{"compound": "KNa2InCl4", "space_group": "P2/m", "method": "r2SCAN+rVV10", "quadrupole coupling size (In) [MHz]": 33.4, "highest NQR line (In) [MHz]": 5.51}
{"compound": "Fe3 P8 Pt1", "space_group": "P2/m, No. 10", "method": "r²SCAN", "mean Bader basin volume (Fe) [Å³]": 9.7, "mean Bader basin volume (Pt) [Å³]": 16.1, "mean Bader basin volume (P) [Å³]": 14.7}
{"compound": "Cu2 Se1 Te2 Zr1", "space_group": "C2/m, No. 12", "method": "r²SCAN", "field gradient Vzz (Zr) [×10²¹ V/m²]": -5.59, "field gradient's asymmetry (Zr)": 0.03, "quadrupole coupling size (Zr) [MHz]": 23.8, "highest NQR line (Zr) [MHz]": 7.14, "field gradient Vzz (Se) [×10²¹ V/m²]": -16.6, "field gradient's asymmetry (Se)": 0.17}
{"compound": "Rh2 Sn1 Y1", "space_group": "Fm-3m, No. 225", "method": "r²SCAN", "states at the Fermi level per eV per atom of its element (Y 4d)": 0.30, "states at the Fermi level per eV per atom of its element (Rh 4d)": 0.56, "states at the Fermi level per eV per atom of its element (Sn 5s)": 0.026, "states at the Fermi level per eV per atom of its element (Sn 5p)": 0.37}
{"compound": "Ce1 P2 Se6 Tl1", "space_group": "P21/c, No. 14", "method": "r2SCAN+rVV10 shifted to the HSE06 gap", "calculated onset above band gap [eV]": 0.67, "onset of direct absorption at 10 per μm [eV]": 3.97, "direct absorption at 589 nm [per μm]": 0.00, "efficiency of an ideal solar cell 0.5 μm thick by direct absorption [%]": 3.4}
{"compound": "Ca2 Ge2 Pd5 Sn1", "space_group": "P4/mbm, No. 127", "method": "r²SCAN", "states at the Fermi level per eV per atom of its element (Ca 3d)": 0.24, "states at the Fermi level per eV per atom of its element (Pd 4d)": 0.20, "states at the Fermi level per eV per atom of its element (Sn 5s)": 0.13, "states at the Fermi level per eV per atom of its element (Sn 5p)": 0.28, "states at the Fermi level per eV per atom of its element (Ge 4s)": 0.091, "states at the Fermi level per eV per atom of its element (Ge 4p)": 0.43}
{"compound": "Ni3 Sc2 Zn2", "space_group": "R-3m, No. 166", "method": "r²SCAN", "calculated band gap [eV]": 0.00}
{"compound": "Al8 La1 Sc3", "space_group": "P3m1, No. 156", "method": "r²SCAN", "plasma frequency [eV]": 3.38, "rms Fermi velocity [×10⁵ m/s]": 3.90, "resistivity times mean free path [×10⁻¹⁶ Ω m²]": 18.1, "lowest plasma frequency [eV]": 3.29, "highest plasma frequency [eV]": 3.57, "resistivity times mean free path along best axis [×10⁻¹⁶ Ω m²]": 17.6}
{"compound": "SrAuZn2Si", "space_group": "I4mm", "method": "r²SCAN", "reflectance (450 nm) [%]": 55, "reflectance (550 nm) [%]": 53, "reflectance (633 nm) [%]": 48, "reflectance (650 nm) [%]": 47}
{"compound": "Hf1 Ru6 Ta5", "space_group": "Cmmm, No. 65", "method": "r²SCAN", "mean interband ε2 from 800 to 2500 nm": 39}
{"compound": "Ba2 Ni1 Zn1", "space_group": "R3m, No. 160", "method": "r2SCAN+rVV10", "shear modulus [GPa]": 6.2, "Young's modulus [GPa]": 16.7, "Poisson ratio": 0.34, "density [g/cm³]": 4.78, "hydrostatic bulk modulus [GPa]": 16.3, "universal anisotropy index": 2.9}
{"compound": "Ag5 Al2 F12", "space_group": "C2/m, No. 12", "method": "r²SCAN", "electrons per atom (filled shells, Ag 4d)": 9.8, "band centre from the valence band top (filled shells, Ag 4d) [eV]": -1.29, "electrons per atom (filled shells, Al 3p)": 0.5, "band centre from the valence band top (filled shells, Al 3p) [eV]": -6.39, "electrons per atom (filled shells, F 2p)": 5.7, "band centre from the valence band top (filled shells, F 2p) [eV]": -4.69}
{"compound": "Br5 Ce1 Cs1 Li1", "space_group": "C2/c, No. 15", "method": "r2SCAN+U", "band centre from the valence band top (filled shells, Br 4p) [eV]": -2.12}
{"compound": "LaGa2Al", "space_group": "Ama2", "method": "r²SCAN", "electrons per atom (filled shells, Ga 4p)": 2.0, "band centre from the Fermi level (filled shells, Ga 4p) [eV]": -2.98, "electrons per atom (filled shells, Al 3p)": 2.0, "band centre from the Fermi level (filled shells, Al 3p) [eV]": -3.05}
{"compound": "I5 Mn1 Rb2", "space_group": "I4mm, No. 107", "method": "r2SCAN+U+rVV10 shifted to the HSE06 gap", "calculated onset above band gap [eV]": 0.03, "onset of direct absorption at 10 per μm [eV]": 0.59, "direct absorption at 589 nm [per μm]": 3.6, "efficiency of an ideal solar cell 0.5 μm thick by direct absorption [%]": 9.9}
{"compound": "LaRh6Si3Sb", "space_group": "P-6m2", "method": "r²SCAN", "unscreened plasma energy of free electrons [eV]": 3.36, "least unscreened plasma energy over polarisations [eV]": 3.01, "lowest plasmon [eV]": 17.72, "sunlight absorbed by an opaque piece [%]": 47, "daylight through a 10 nm film [%]": 24, "width of hyperbolic range [eV]": 0.00}
{"compound": "Ga1 Mg1 Mo1 O4", "space_group": "Imma, No. 74", "method": "r2SCAN+U", "electron mass (along c) [m_e]": 0.45, "electron mass (along a) [m_e]": 0.47, "electron mass (along b) [m_e]": 0.49}
{"compound": "Cl2 Cu1 Se6", "space_group": "P-1, No. 2", "method": "HSE", "calculated least direct gap [eV]": 1.42}
{"compound": "TiIrCuGa", "space_group": "F-43m", "method": "r²SCAN", "colour CIELAB (L*)": 77, "colour CIELAB (a*)": 2, "colour CIELAB (b*)": 6, "colour CIELAB (C*)": 6}
{"compound": "TlInPo2", "space_group": "I4/mcm", "method": "r2SCAN+rVV10", "electrons per atom (filled shells, Tl 6s)": 1.9, "band centre from the valence band top (filled shells, Tl 6s) [eV]": -5.20, "electrons per atom (filled shells, Tl 6p)": 1.1, "band centre from the valence band top (filled shells, Tl 6p) [eV]": -3.62, "electrons per atom (filled shells, In 5s)": 1.2, "band centre from the valence band top (filled shells, In 5s) [eV]": -5.48}
{"compound": "Ga1 In1 S2 Te2 Zn1", "space_group": "P1, No. 1", "method": "r2SCAN+rVV10", "hole mass (at 16° from [01−1]) [m_e]": 0.33, "hole mass (at 9° from a) [m_e]": 2.1, "hole mass (at 18° from the normal to the ac plane) [m_e]": 4.1}
{"compound": "Ag3ZrTe4", "space_group": "P-43m", "method": "r2SCAN+rVV10", "permittivity at 633 nm (ε1)": 6.9, "permittivity at 633 nm (ε2)": 0.18}
{"compound": "Al4 Au3 Ca2 Cu1", "space_group": "P-4m2, No. 115", "method": "r²SCAN", "interband ε2 (0.5 eV)": 114, "interband ε2 (0.75 eV)": 70, "interband ε2 (1 eV)": 35, "interband ε2 (1.25 eV)": 22, "interband ε2 (1.5 eV)": 17, "interband ε2 (2 eV)": 12}
{"compound": "Ti2 W1 Zn1", "space_group": "P4/mmm, No. 123", "method": "r²SCAN", "reflectance (450 nm) [%]": 58, "reflectance (550 nm) [%]": 57, "reflectance (633 nm) [%]": 56, "reflectance (650 nm) [%]": 56}
{"compound": "Hf1 Na2 Te3", "space_group": "C2/m, No. 12", "method": "r2SCAN+rVV10", "mean Bader basin volume (Na) [Å³]": 9.9, "mean Bader basin volume (Hf) [Å³]": 15.2, "mean Bader basin volume (Te) [Å³]": 46.7}
{"compound": "K2UI4Br2", "space_group": "C2/m", "method": "HSE", "calculated least direct gap [eV]": 2.73}
{"compound": "Au4ZnIn", "space_group": "P21/m", "method": "r²SCAN", "reflectance (450 nm) [%]": 64, "reflectance (550 nm) [%]": 73, "reflectance (633 nm) [%]": 77, "reflectance (650 nm) [%]": 77}
{"compound": "O6 Ti1 Y2 Zn1", "space_group": "P21/c, No. 14", "method": "r²SCAN", "electrons per atom (filled shells, Y 4d)": 1.2, "band centre from the valence band top (filled shells, Y 4d) [eV]": -2.80, "electrons per atom (filled shells, Zn 3d)": 9.9, "band centre from the valence band top (filled shells, Zn 3d) [eV]": -4.21, "electrons per atom (filled shells, Ti 3d)": 2.0, "band centre from the valence band top (filled shells, Ti 3d) [eV]": -3.09}
{"compound": "Ca1 Ge1 Ni1 Si2", "space_group": "I4mm, No. 107", "method": "r²SCAN", "quadrupole coupling size (Ni) [MHz]": 6.24, "highest NQR line (Ni) [MHz]": 3.12, "field gradient Vzz (Ge) [×10²¹ V/m²]": -7.55, "field gradient's asymmetry (Ge)": 0.00, "quadrupole coupling size (Ge) [MHz]": 35.8, "highest NQR line (Ge) [MHz]": 5.96}
{"compound": "YGa6", "space_group": "P4/nbm", "method": "r²SCAN", "colour CIELAB (L*)": 84, "colour CIELAB (a*)": 2, "colour CIELAB (b*)": -1, "colour CIELAB (C*)": 3}
{"compound": "Eu1 Ga2", "space_group": "P6/mmm, No. 191", "method": "r²SCAN", "states at the Fermi level [per eV per atom]": 0.95}
{"compound": "ScMgB", "space_group": "R-3m", "method": "r²SCAN", "nearest neighbours (B–B) [Å]": 1.83, "nearest neighbours (Sc–B) [Å]": 2.50, "nearest neighbours (Mg–Mg) [Å]": 3.17}